Computed values

According to r²SCAN, an O atom (bonded to 1 In, 2 Ga and 1 Zn; 3.12 Å from the defect) at an O vacancy holding one H (charge -1; as H on metal; the missing O was bonded to 1 In, 1 Ga and 1 Zn; nearest metals Zn at 1.5 Å, Ga at 2.0 Å, In at 2.8 Å, In at 3.2 Å and Ga at 3.3 Å) in melt-quenched amorphous InGaZnO4 (quench rate 270 K/ps) (remark: such values missed their lab check; a learned potential made the glass; it may ionize in a larger cell; metals trap two of the electrons, and in HSE06 such forms are almost never as stable as charge +1; the sign means little, as η is near 1) has a C_Q(¹⁷O) of 2.13 MHz and a η (EFG) of 0.91.